Calculated properties

## polar o-ZrO$_2$ co-doped on the cation sublattice with Ba (6.25%) and W (6.25%), σ = 0, single SQS configuration, Zr$_{28}$Ba$_2$W$_2$O$_{64}$
HSE06 on r2SCAN+rVV10 geometries results
remark: not checked against measurements
calculated electronic band gap (counting any defect levels): 3.99 eV

## polar orthorhombic (Pca21) Hf$_{0.5}$Zr$_{0.5}$O$_2$ with Ce on 12.5% of the cation sites, ε = -2% (biaxial), (111) film, Hf$_{14}$Zr$_{14}$Ce$_4$O$_{64}$ SQS supercell, uniform P reversal, spacer and polar layers trading places
HSE06 on r2SCAN+rVV10 geometries results
calculated electronic band gap (at the transition state): 4.07 eV

## t-HfO$_2$:Ba (P42/nmc) with 6.25% Ba on the cation sublattice and 3.12% charge-compensating V_O on the O sublattice, in-plane lattice fixed to the polar phase's (111) plane at 0% biaxial strain, most stable orientation of this phase, one Hf$_{30}$Ba$_2$O$_{62}$ special quasirandom structure
HSE06 on r2SCAN+rVV10 geometries results
remark: not checked against measurements; the tetragonal cell is distorted, and is tetragonal only on average
calculated electronic band gap (counting any defect levels): 5.89 eV

## anatase-phase TiO$_2$ in which 1 Sc and 1 Sb replace Ti atoms in a cell of 16 formula units, Pm-symmetry configuration, lowest in energy of those found, stress σ = 0
DD-PBE0 on r2SCAN+rVV10 geometries results
remark: not checked against measurements
calculated electronic band gap: 3.70 eV

## 4-layer stack of WSi2N4 in AbBcBbA CaAbAaC AbBcBbA BcCaCcB stacking, bottom-up stacking notation, uppercase anions
optB86b-vdW results
remark: not checked against measurements
calculated electronic band gap: 1.77 eV

## rock salt GaN with Li on 4.17% of the cation sites and Ti on 8.33% of the cation sites, stress-free, one quasi-random Ga42Ti4Li2N48 cell
HSE06 on r2SCAN+rVV10 geometries results
remark: this method missed its lab check
calculated electronic band gap (counting any defect levels): 2.36 eV

## polar orthorhombic (Pca21) HfO2 with Ba on 6.25% of the cation sites and Ta on 12.5% of the cation sites, stress-free, one quasi-random Hf26Ta4Ba2O64 cell, lowest unconstrained path found for polarization reversal in 32 formula units
HSE06 on r2SCAN+rVV10 geometries results
calculated electronic band gap (at the transition state): 5.03 eV

## B/Lu co-doped rocksalt AlN with 16.7% B and 16.7% Lu on the cation sites, σ = 0, single SQS configuration, Al$_{32}$B$_8$Lu$_8$N$_{48}$
HSE06 on r2SCAN+rVV10 geometries results
remark: this method missed its lab check
calculated electronic band gap (counting any defect levels): 3.69 eV

## GaN, layered hexagonal, buckling suppressed by constraint, In dopant on 8.33% of cation sites, 0% biaxial strain relative to the wurtzite phase's (0001) plane, one Ga$_{44}$In$_4$N$_{48}$ SQS cell
r2SCAN+rVV10 results
remark: the same calculation in HSE06 missed its lab check
calculated electronic band gap (counting any defect levels): 2.23 eV

## non-polar Pbcn phase of HfO$_2$ with 6.25% of the cations replaced by La and 1.56% of the O sites vacant for charge compensation, in-plane lattice fixed to the polar phase's (001) plane at -2% biaxial strain, most stable orientation of this phase, one Hf$_{30}$La$_2$O$_{63}$ special quasirandom structure
HSE06 on r2SCAN+rVV10 geometries results
remark: not checked against measurements
calculated electronic band gap (counting any defect levels): 4.89 eV

## planar-constrained hexagonal h-GaN with 25% of the cations replaced by Zn and 8.33% by W, σ = 0, single SQS configuration, Ga$_{32}$Zn$_{12}$W$_4$N$_{48}$
DFT (LDA) results
remark: the same calculation in HSE06 missed its lab check; a structure has almost no gap, so the k-mesh may be too coarse
calculated electronic band gap (counting any defect levels): 0.05 eV

## pair of identically oriented GaSe monolayers stacked as AbbA BccB, under 4 GPa of vertical compressive stress, atomic planes lettered upward, capitals mark anions
HSE06 on r2SCAN+rVV10 geometries results
remark: not checked against measurements
calculated electronic band gap: 2.18 eV

## planar-constrained hexagonal h-AlN with 8.33% of the cations replaced by Sr and 8.33% by Si, σ = 0, single SQS configuration, Al$_{40}$Sr$_4$Si$_4$N$_{48}$
HSE06 on r2SCAN+rVV10 geometries results
remark: this method missed its lab check
calculated electronic band gap (counting any defect levels): 3.85 eV

## Be/Sn co-doped rocksalt AlN with 25% Be and 25% Sn on the cation sites, σ = 0, single SQS configuration, Al$_{24}$Be$_{12}$Sn$_{12}$N$_{48}$
HSE06 on r2SCAN+rVV10 geometries results
remark: this method missed its lab check
calculated electronic band gap (counting any defect levels): 3.58 eV

## Ba-site-substituted BaTiO$_3$ in the perovskite structure (4 Pb per 8 f.u.), single SQS, zero stress, space group P42mc
HSE06 on r2SCAN+rVV10 geometries results
remark: not checked against measurements
calculated electronic band gap: 3.17 eV

## Sr/Ge co-doped rocksalt GaN with 4.17% Sr and 4.17% Ge on the cation sites, σ = 0, single SQS configuration, Ga$_{44}$Sr$_2$Ge$_2$N$_{48}$
DFT-PBEsol results
remark: the same calculation in HSE06 missed its lab check
calculated electronic band gap (counting any defect levels): 0.20 eV

## wurtzite Zn0.67Mg0.33O with Se on 2.08% of the anion sites, stress-free, one quasi-random Zn32Mg16O47Se cell, uniform polarization reversal through the layered hexagonal structure
HSE06 on r2SCAN+rVV10 geometries results
calculated electronic band gap (at the transition state): 2.81 eV

## polar o-Hf$_{0.5}$Zr$_{0.5}$O$_2$ co-doped on the cation sublattice with Ca (3.12%) and Ta (6.25%), σ = 0, single SQS configuration, Zr$_{15}$Hf$_{14}$Ta$_2$CaO$_{64}$
HSE06 on r2SCAN+rVV10 geometries results
remark: not checked against measurements
calculated electronic band gap (counting any defect levels): 5.29 eV

## t-Hf$_{0.5}$Zr$_{0.5}$O$_2$:Ca (P42/nmc) with 6.25% Ca on the cation sublattice and 3.12% charge-compensating V_O on the O sublattice, in-plane lattice fixed to the polar phase's (001) plane at +2% biaxial strain, most stable orientation of this phase, one Hf$_{15}$Zr$_{15}$Ca$_2$O$_{62}$ special quasirandom structure
r2SCAN+rVV10 results
remark: not checked against measurements; the tetragonal cell is distorted, and is tetragonal only on average
calculated electronic band gap (counting any defect levels): 4.46 eV

## zinc blende Zn$_{0.67}$Mg$_{0.33}$O doped with Ti on 4.17% of cation sites, charge-compensated by cation vacancies on 4.17% of cation sites, σ = 0, single SQS configuration, Zn$_{28}$Mg$_{16}$Ti$_2$O$_{48}$
DFT (LDA) results
remark: the same calculation in HSE06 missed its lab check
calculated electronic band gap (counting any defect levels): 1.30 eV

## polar o-ZrO$_2$ co-doped on the cation sublattice with La (6.25%) and Nb (6.25%), biaxially strained (+2%) (001) film, single Zr$_{28}$La$_2$Nb$_2$O$_{64}$ SQS, coherent polarization reversal through the tetragonal structure
HSE06 on r2SCAN+rVV10 geometries results
remark: the tetragonal structure is no minimum here, so the path may pass by others
calculated electronic band gap (at the transition state): 4.87 eV

## Hf$_{0.25}$Zr$_{0.75}$O$_2$:Sc (12.5 cat%) in the monoclinic P21/c phase with compensating V_O on 3.12% of sites, σ = 0, single SQS configuration, Zr$_{21}$Hf$_7$Sc$_4$O$_{62}$
DFT-HSE06 results
remark: not checked against measurements
calculated electronic band gap (counting any defect levels): 5.06 eV

## planar-constrained hexagonal h-AlN with 16.7% of the cations replaced by Li and 16.7% by P, σ = 0, single SQS configuration, Al$_{32}$Li$_8$P$_8$N$_{48}$
HSE06 on r2SCAN+rVV10 geometries results
remark: this method missed its lab check
calculated electronic band gap (counting any defect levels): 1.68 eV

## antipolar orthorhombic (Pbca) Hf0.5Zr0.5O2 with Mg on 6.25% of the cation sites and compensating vacancies on 3.12% of the O sites, clamped to the polar phase's (001) plane at 0% biaxial strain, in its own lowest orientation, one quasi-random Hf15Zr15Mg2O62 cell
DFT (LDA) results
remark: not checked against measurements
calculated electronic band gap (counting any defect levels): 3.73 eV

## wurtzite ZnO with Cd on 25% of the cation sites, (0001) film at -3% biaxial strain, one quasi-random Zn36Cd12O48 cell, lowest unconstrained path found for polarization reversal in 48 formula units
HSE06 on r2SCAN+rVV10 geometries results
calculated electronic band gap (at the transition state): 1.92 eV

## polar o-Hf$_{0.5}$Zr$_{0.5}$O$_2$ co-doped with cation-site Al (6.25%) and anion-site F (3.12%), σ = 0, single SQS configuration, Hf$_{15}$Zr$_{15}$Al$_2$O$_{62}$F$_2$
HSE06 on r2SCAN+rVV10 geometries results
remark: not checked against measurements
calculated electronic band gap (counting any defect levels): 5.75 eV

## Li and Hf co-doped wurtzite AlN (2.08% and 4.17% of cation sites, respectively), σ = 0, Al$_{45}$Hf$_2$LiN$_{48}$ SQS (one configuration), lowest path found for P reversal of 48 f.u., no constraint on the path
HSE06 on r2SCAN+rVV10 geometries results
calculated electronic band gap (at the transition state): 4.47 eV

## polar Pca2₁ phase of Hf$_{0.5}$Zr$_{0.5}$O$_2$ with 3.12 cat.% Ba and compensating vacancies on 1.56% of O sites, ε = -1% (biaxial), (111) film, Zr$_{16}$Hf$_{15}$BaO$_{63}$ SQS supercell, uniform P reversal, spacer and polar layers trading places
HSE06 on r2SCAN+rVV10 geometries results
calculated electronic band gap (at the transition state): 5.46 eV

## orthorhombic antipolar ZrO$_2$ (space group No. 61, Pbca) containing beryllium on 3.12% of its cation sites and charge-balancing oxygen vacancies on 1.56% of its O sites, in-plane lattice fixed to the polar phase's (111) plane at +2% biaxial strain, most stable orientation of this phase, one Zr$_{31}$BeO$_{63}$ special quasirandom structure
DFT (LDA) results
remark: not checked against measurements
calculated electronic band gap (counting any defect levels): 3.63 eV

## Y/V-codoped ZrO$_2$ in the antipolar Pbca phase, 9.38 cation% Y and 9.38 cation% V, σ = 0, single SQS configuration, Zr$_{26}$Y$_3$V$_3$O$_{64}$
HSE06 on r2SCAN+rVV10 geometries results
remark: not checked against measurements
calculated electronic band gap (counting any defect levels): 3.10 eV

## layered hexagonal (held flat) AlN with Zn on 8.33% of the cation sites and Zr on 8.33% of the cation sites, clamped to the wurtzite phase's (0001) plane at +2% biaxial strain, one quasi-random Al40Zn4Zr4N48 cell
HSE06 on r2SCAN+rVV10 geometries results
remark: this method missed its lab check
calculated electronic band gap (counting any defect levels): 2.95 eV

## bilayer of MoSiGeN4 (N-Ge-N-Mo-N-Si-N from the bottom) on MoSi2N4 in AbBcBbA CbBaBbC stacking, sites labeled bottom to top, uppercase for anions and lowercase for cations, strained to the same lattice parameter
r2SCAN+rVV10 results
remark: not checked against measurements
calculated electronic band gap: 1.14 eV